Calculated properties

PBEsol run on OH-terminated α-cristobalite SiO2(101) with 4.9 single Si-OH groups per nm², band of the antisymmetric C-H stretch of CH2 bonded to two C (2 modes per cell) at the reacting site after the step O-H* + SiMe3(NC4H8) → O-SiMe2(NC4H8)* + CH4, 1.6 nm² cell (remark: not checked against measurements; the product may have lower forms; rough, from few k-points) finished: total in-plane IR intensity per cell (both components added) = 14 km/mol
r²SCAN+rVV10 run on Ir(111) with no preadsorbed species, band of the symmetric N-C stretch of CH3 bonded to N (4 modes per cell) at the reacting site after the step Ti(NMe2)4 → Ti(NMe2)3* + NMe2*, 1.0 nm² cell (remark: not checked against measurements; the product may have lower forms) finished: out-of-plane IR intensity per cell = 51 km/mol
PBEsol run on adsorbate-free Ge(001)-(2x1), band of the bend of GeH bonded to three Ge (2 modes per cell) at the reacting site after the step SiH3CH3(g) → SiH2CH3* + H* (at the two atoms of one dimer (bare Ge and bare Ge)), 2.6 nm² cell (remark: not checked against measurements; the product may have lower forms) finished: out-of-plane IR intensity per cell = 0.3 km/mol
rev-vdW-DF2 run on otherwise clean Si(111)-2×2 with adatoms, band of the bend of GeH bonded to three Si (2 modes per cell) at the reacting site before the step Cl* + H* → HCl(g) (at an adatom and the nearest rest atom (Si-Cl and Ge-H)), 1.5 nm² cell (remark: not checked against measurements) finished: out-of-plane IR intensity per cell = 0.0 km/mol
r²SCAN+rVV10 run on (0001) face of beta-Si3N4 carrying 6.0 NH2 sites and 6.0 NH sites per nm², band of the N-C stretch of CH2 bonded to C and N (mixed with the N-C stretch of CH3 bonded to N; the higher in wavenumber of 2 such; 3 modes per cell) at the reacting site after the step N-H* + Hf(NEtMe)4 → N-Hf(NEtMe)3* + HNEtMe, 1.5 nm² cell (remark: not checked against measurements; the product may have lower forms) finished: out-of-plane IR intensity per cell = 11 km/mol
PBEsol run on W(110) bearing 0.5 ML O at threefold hollow sites in a (2×1) arrangement, band of the W-O stretch of O bonded to Hf and three W (the 2nd highest in wavenumber of 3 such; one mode per cell) at the reacting site after the step HfCl4 → HfCl3* + Cl*, 1.1 nm² cell (remark: not checked against measurements; the product may have lower forms) finished: out-of-plane IR intensity per cell = 1.0 km/mol
PBEsol run on OH-covered monoclinic HfO2(-111) (2.3 terminal OH nm⁻², 2.3 bridging OH nm⁻²), band of the bend of OH bonded to two Hf (the 2nd highest in wavenumber of 4 such; one mode per cell) at the reacting site after the step O-H* + SiCl4 → O-SiCl3* + HCl, 1.3 nm² cell (remark: not checked against measurements; the product may have lower forms) finished: out-of-plane IR intensity per cell = 0.4 km/mol
r²SCAN+rVV10 run on O/Ru(0001) at θ = 1/4 ML, hcp hollow sites, (2×2), band of the C-C stretch of CH bonded to two C and Ru (mixed with the bend of CH bonded to two C and Ru; the highest in wavenumber of 4 such; 2 modes per cell) at the reacting site after the step RuCp2 → Ru(C5H5)* + C5H5*, 1.0 nm² cell (remark: not checked against measurements; the product may have lower forms) finished: out-of-plane IR intensity per cell = 0.1 km/mol
r²SCAN+rVV10 run on amorphous InGaZnO4 with 6.9 OH per nm², band of the O-H stretch of hydrogen-bonded OH bonded to Ga and In (one mode per cell) at the reacting site before the step O-MoO2Cl* + H2O → O-MoO2(OH)* + HCl (earlier: MoO2Cl2 binds at O-H and loses Cl as HCl), 1.2 nm² cell (remark: not checked against measurements; one small patch, and a learned potential made the glass) finished: out-of-plane IR intensity per cell = 86 km/mol
rev-vdW-DF2 run on Mo(110) with no preadsorbed species, band of the B-F stretch of F bonded to B and Mo (one mode per cell) at the reacting site before the step F* + BF2* → BF3 (earlier: BF3 dissociates at its bond to F), 1.1 nm² cell (remark: not checked against measurements) finished: out-of-plane IR intensity per cell = 39 km/mol
rev-vdW-DF2 run on hydroxylated hexagonal La2O3(0001), with 10.0 OH per nm², band of the bend of OH bonded to three La (the lower in wavenumber of 2 such; one mode per cell) at the reacting site before the step O-H* + SiMe3(NMe2) → O-SiMe3* + HNMe2, 1.2 nm² cell (remark: not checked against measurements; one of several forms of this termination) finished: out-of-plane IR intensity per cell = 0.0 km/mol
PBEsol run on hydroxylated α-Al2O3(0001), with 15.3 bridging OH per nm², band of the O-H stretch of hydrogen-bonded OH bonded to two Al (one mode per cell) at the reacting site before the step O-H* + O-SiMe2(NMe2)* → (O)2SiMe2* + HNMe2 (earlier: SiMe2(NMe2)2 binds at O-H and loses NMe2 as HNMe2), 1.4 nm² cell (remark: not checked against measurements; rough, from few k-points) finished: total in-plane IR intensity per cell (both components added) = 92 km/mol